DFT results

Formula; Case; Functional; Remark; Result
NF3 on θ-TaN(0001), clean Ta-terminated slab; coverage 1.12 per nm², intact; r²SCAN+rVV10; "the surface is metastable, as it has a lower form; at best metastable, as a reacted form is lower in r2SCAN+rVV10"; "shortest bond length between an N atom of the adsorbate and an Ta atom of the surface 2.33 Å; largest adsorption-induced change in F-N bond length 0.016 Å"
N adatom on clean Ta(110); coverage 0.81 per nm²; rev-vdW-DF2; -; shortest bond length between an N atom of the adsorbate and an Ta atom of the surface 2.02 Å